{"formula": "SiGe", "sg": "C2/m, #12", "experimental value": "Si0.5Ge0.5 (alloy, amorphous): optical gap = 1.45 eV (film, hydrogenated a-Si,Ge:H, about 50 at.% Ge, glow discharge, Tauc plot)", "xc": "HSE06@PBE", "computed bandgap energy [eV]": 1.06}
{"formula": "BiSbTe3", "sg": "R3m", "xc": "PBE+D3(BJ)", "remark": "doubtful: the gap is so narrow that the bands may be crossed or inverted", "computed bandgap energy [eV]": 0.10}
{"formula": "K2Cd2O3", "sg": "P2_1/c, #14", "xc": "HSE", "computed bandgap energy [eV]": 1.91}
{"formula": "In2TeSe", "sg": "P3m1, #156", "xc": "LDA", "remark": "doubtful: the gap is so narrow that the bands may be crossed or inverted", "computed bandgap energy [eV]": 0.04}